DFT results

With r2SCAN+rVV10, we obtain for monoclinic Cs4Ag3AuI8 (space group No. 6) a net magnetic moment of 0.00 μB/atom. With DFT (PBEsol), we obtain for orthorhombic ZrCrB4 (space group No. 65) a net magnetic moment of 0.00 μB/atom. Calculations on BaCaO2 (space group R-3m) with r2SCAN+rVV10 yield a net magnetic moment of 0.00 μB/atom. Calculations on Sr6GaGe (space group Pmm2) with DFT (r2SCAN) yield a net magnetic moment of 0.00 μB/atom.